- c-silicon, defect pair of an Au substitutional and interstitial F (Au<sub>Si</sub>–F<sub>i</sub>), charge 0, spin 1, about Cs symmetry, nucleus: Si with 4 Si at 2.36 Å, 3.71 Å from the atom with the most spin, mean of 4 alike: r2SCAN on HSE06 geometries (remark: the ground state is unsure) net spin within the atom's Voronoi cell 0.023 electrons
- 4H-silicon carbide, interstitial N (N<sub>i</sub>), 4H polytype, charge 0, spin 1/2, about Cs symmetry, nucleus: C with 1 N at 1.37 Å and 2 Si at 1.79 Å, with the most spin: r2SCAN on HSE06 geometries net spin within the atom's Voronoi cell 0.664 electrons
- monoclinic hafnium dioxide (space group No. 14), defect pair of a substitutional N impurity at the O site and interstitial H (N<sub>O</sub>–H<sub>i</sub>), charge -1, spin 1/2, on the O site with 3 Hf at a mean 2.08 Å, about C1 symmetry, nucleus: Hf with 7 O at 2.06 to 2.24 Å, 3.38 Å from the atom with the most spin: DD-PBE0 on HSE06 geometries (remark: this charge is never the stable one) net spin within the atom's Voronoi cell 0.035 electrons